Compound  Symmetry  Functional  Remark  Mixing enthalpy with respect to Cmmm V5Zn and Cmmm Nb5Zn [meV atom⁻¹]
Nb2V3Zn  Amm2  LDA  doubtful: it includes the strain energy of another functional's geometry  54.29